Simulation summary

* gaseous InMeEt, name: ethyl(methyl)indium: G0W0@ωB97X-D3(BJ)//ωB97X-D3(BJ) (remark: not checked against measurements) ionization energy of occupied level 1, counted from the highest, degenerate levels grouped 6.8 eV, ionization energy of occupied level 2, counted from the highest, degenerate levels grouped 8.6 eV, ionization energy of occupied level 3, counted from the highest, degenerate levels grouped 9.2 eV, ionization energy of occupied level 4, counted from the highest, degenerate levels grouped 11.7 eV, ionization energy of occupied level 5, counted from the highest, degenerate levels grouped 12.3 eV, ionization energy of occupied level 6, counted from the highest, degenerate levels grouped 12.5 eV
* a-In–Ga–Zn–O with cation ratio In:Ga:Zn = 3:1:1, O atom (bonded to 3 In and 1 Zn; 3.00 Å from the defect) at an O vacancy (charge +2; the missing O was bonded to 3 In and 1 Zn; nearest metals In at 2.2 Å, In at 2.4 Å, Zn at 2.7 Å, In at 2.7 Å and Zn at 2.9 Å): r2SCAN meta-GGA (remark: not checked against measurements; a learned potential made the glass; without the cell's charged background, about 0.2 eV higher per unit of positive charge; with the core hole its sign may differ) initial-state O 1s binding energy relative to the average for oxygen in the defect-free film -0.03 eV, defect-induced initial-state shift in the O 1s binding energy of the same atom 0.11 eV
* MgZn7Se8 [F-43m], Bi on Mg's site, an ordered alloy: HSE06 hybrid DFT (remark: spin-orbit coupling matters here, and is left out; the host's gap may be too narrow) donor level (+1/0) above E_v 2.18 eV, donor level (+1/0) below E_c 0.31 eV
* an extra Ag atom in amorphous silicon oxycarbide with 9% C and no H, charge +1, mean over cells: RPA on r2SCAN's orbitals (remark: not checked against measurements; the glass is a bond-switching model; from 1 of 3 cells) correction to the r2SCAN barrier for migrating 10 Å from the lowest-energy site -0.03 eV
* 4H-SiC [P63mc], vanadium (V, which isn't a vacancy) on Si's site next to interstitial F, 4H polytype, charge -1, spin 1/2, on the hexagonal site of Si, about Cs symmetry, nucleus: V with 1 F at 1.89 Å and 4 C at 1.99 to 2.03 Å, part of the defect and with the most spin: DD-PBE0 on HSE06 geometries (remark: not checked against measurements; a mean over unlike nuclei or directions; the sign means little, as η is near 1) ⁵¹V quadrupolar coupling constant -10.3 MHz
* reaction IrO(Cp)* → IrO* + (Cp)* on Ir(100): r2SCAN+rVV10//rev-vdW-DF2 (remark: the same calculation in rev-vdW-DF2 missed its lab check; an adsorbate's ring lies on the surface, and has nearly left its metal) activation energy from the adsorbed reactant 0.19 eV
* a-In–Ga–Zn–O with cation ratio In:Ga:Zn = 10:1:1, 6 Ga atoms, defect-free, melt-quenched sample 5: r2SCAN with semicore states (remark: such values missed their lab check; a learned potential made the glass) site-averaged absolute value of C_Q for ⁷¹Ga (all Ga sites) 17.6 MHz, average magnitude of C_Q(⁷¹Ga) for the 5 Ga atoms bonded to 4 O 17.3 MHz
* Ru(0001), with a quarter layer of O in hcp hollows (2×2), C atom (bonded to 3 H and C; one of 2 alike) of intact adsorbed SiH3(NEt2), coverage 0.99 per nm²: r2SCAN ΔSCF on r2SCAN+rVV10 geometries (remark: not checked against measurements; at best metastable, as a reacted form is lower; the hole is probably overscreened in this small cell) core-level C 1s binding-energy shift (relative to C bonded to 3 H and C in gaseous SiH3(NEt2), after adding the adsorbate-free surface's work function) -0.88 eV, final-state (screening) part of the C 1s shift (relative to C bonded to 3 H and C in gaseous SiH3(NEt2), after adding the adsorbate-free surface's work function) -1.53 eV